Calculations on cubic FeY₃Sr [Pm3̄m] with DFT-r2SCAN yield a first-neighbor distance r(Y–Fe) of 2.73 angstrom and a first-neighbor distance r(Sr–Y) of 3.87 angstrom. With DFT-r2SCAN, we obtain for orthorhombic AuLiRb₂H₄ [Fddd] an effective mass of electrons along the crystallographic a axis of 0.30 m_e, an electron effective mass along the b axis of 0.53 m_e and an electron effective mass m_e* along the c direction of 0.59 m_e. With DFT-r2SCAN, we obtain for monoclinic Cu₃Pd₄Ti₂ [C2/m] an absorptive part of the interband relative permittivity at 3 eV of 23 and an absorptive part of the interband relative permittivity at 5 eV of 6.4. Calculations on rhombohedral CrPb₄Sb₃O₁₃ [R3m] with r2SCAN+U shifted to the HSE06 gap yield a n_⊥c (λ = 589 nm) of 2.32 and a n (E ∥ c, λ = 589 nm) of 2.33. With DFT-r2SCAN, we obtain for tetragonal FeMnScB₂ [I4̄m2] a largest sphere-integrated spin magnetisation of 2.14 μB. Calculations on monoclinic CsCaC₂O₆ [C2/c] with DFT-r2SCAN yield an electric field gradient V_zz at Cs of -2.67 ×10²¹ V/m², a cesium electric field gradient (EFG) asymmetry parameter of 0.88, a magnitude of e²qQ/h at the Cs site of 0.222 MHz, a highest Cs NQR frequency of 0.044 MHz, an electric field gradient V_zz at Ca of -1.42 ×10²¹ V/m² and a calcium electric field gradient (EFG) asymmetry parameter of 0.91. Calculations on PbAs2O6 [P63/mcm] with r2SCAN shifted to the HSE06 gap yield a refractive index extrapolated to infinite wavelength of 1.99, an optical dielectric constant of 3.98, a refractive index at 589 nm of 2.04, a birefringence in the long-wavelength limit of 0.024, an optical birefringence at 589 nm of 0.030 and a V_d of 32. Experiment gives PbAs2O6 (P-31m) a refractive index of 2.2 (mean index, visible light). Calculations on trigonal MnLa₆Ge₂S₁₄ [P3] with DFT-r2SCAN yield an average electron effective mass of 1.40 m_e.